Calculated properties

InCdPTe (R3m) (temperature: 300) was studied in Boltzmann equation in PET-MAD, on a structure that the potential relaxed and DFT didn't, where its share of the lattice thermal conductivity that is tunnelling between modes at 300 K by the Boltzmann equation in a learned potential equals 0.68 %, its share of the heat-carrying phonons' scattering that is by four-phonon collisions at 300 K by the Boltzmann equation in a learned potential equals 21.5 %, its free path beyond which half of the heat is carried at 300 K by the Boltzmann equation in a learned potential equals 79.2 nm, its lattice thermal conductivity along a at 300 K by the Boltzmann equation in a learned potential equals 8.89 W/(m K), its lattice thermal conductivity along b at 300 K by the Boltzmann equation in a learned potential equals 8.89 W/(m K) and its lattice thermal conductivity along c at 300 K by the Boltzmann equation in a learned potential equals 6.87 W/(m K).